| Compound | Space group | Theory | Orientation-averaged shear modulus G [GPa] | Polycrystalline elastic modulus E [GPa] | ν (polycrystalline) | Elastic stiffness coefficient c11 [GPa] | Elastic stiffness coefficient c12 [GPa] | Elastic stiffness coefficient c13 [GPa] |
|---|---|---|---|---|---|---|---|---|
| rocksalt CsH | Fm3̄m, no. 225 | HSE06+D3 | 7.92 | 19.2 | 0.210 | 30.4 | 1.4 | 1.4 |